DFT results

formula	case	method	remark	result
an isolated pair of neutral Sb and Os atoms	lowest electronic state found, head-on collision, by centre-of-mass energy	scalar-relativistic r2SCAN	not checked against measurements; lacks spin-orbit coupling, which matters here	r_min at 1 eV 1.929 angstrom; r_min at 3 eV 1.864 angstrom; r_min at 10 eV 1.721 angstrom; r_min at 30 eV 1.525 angstrom; r_min at 100 eV 1.255 angstrom; r_min at 300 eV 1.003 angstrom
single gas-phase pair of neutral S and Hg atoms	lowest-energy state found, zero impact parameter, as a function of c.m. collision energy	scalar-relativistic PBE0	not checked against measurements	r_min at 1 eV 1.894 angstrom; r_min at 3 eV 1.773 angstrom; r_min at 10 eV 1.574 angstrom; r_min at 30 eV 1.345 angstrom; r_min at 100 eV 1.074 angstrom; r_min at 300 eV 0.842 angstrom
an isolated pair of neutral Zn and Hf atoms	lowest electronic state found, head-on collision, by centre-of-mass energy	scalar-relativistic MP2	not checked against measurements; lacks spin-orbit coupling, which matters here; less sure, as one determinant describes the pair poorly	r_min at 1 eV 2.228 angstrom; r_min at 3 eV 1.980 angstrom; r_min at 10 eV 1.652 angstrom
single gas-phase pair of neutral Co and La atoms	lowest-energy state found, zero impact parameter, as a function of c.m. collision energy	scalar-relativistic MP2	not checked against measurements; less sure, as one determinant describes the pair poorly; far from CCSD(T), as second order isn't enough	r_min at 1 eV 1.527 angstrom; r_min at 3 eV 1.494 angstrom; r_min at 10 eV 1.408 angstrom; r_min at 30 eV 1.263 angstrom
single gas-phase pair of neutral Te and Bi atoms	lowest-energy state found, zero impact parameter, as a function of c.m. collision energy	scalar-relativistic CCSD(T)	not checked against measurements; lacks spin-orbit coupling, which matters here	r_min at 1 eV 2.094 angstrom; r_min at 3 eV 2.031 angstrom; r_min at 10 eV 1.862 angstrom; r_min at 30 eV 1.617 angstrom; r_min at 100 eV 1.318 angstrom
single gas-phase pair of neutral Co and Se atoms	lowest-energy state found, zero impact parameter, as a function of c.m. collision energy	scalar-relativistic ωB97M-V	not checked against measurements	r_min at 1 eV 1.658 angstrom; r_min at 3 eV 1.587 angstrom; r_min at 10 eV 1.439 angstrom; r_min at 30 eV 1.243 angstrom; r_min at 100 eV 1.000 angstrom; r_min at 300 eV 0.788 angstrom
single gas-phase pair of neutral La and Ta atoms	lowest-energy state found, zero impact parameter, as a function of c.m. collision energy	scalar-relativistic Hartree-Fock	not checked against measurements; lacks spin-orbit coupling, which matters here	r_min at 3 eV 2.048 angstrom; r_min at 10 eV 1.807 angstrom; r_min at 30 eV 1.559 angstrom; r_min at 100 eV 1.272 angstrom; r_min at 300 eV 1.013 angstrom
an isolated pair of neutral O and La atoms	lowest electronic state found, head-on collision, by centre-of-mass energy	scalar-relativistic Hartree-Fock	not checked against measurements	r_min at 1 eV 1.414 angstrom; r_min at 3 eV 1.371 angstrom; r_min at 10 eV 1.269 angstrom; r_min at 30 eV 1.122 angstrom; r_min at 100 eV 0.921 angstrom; r_min at 300 eV 0.705 angstrom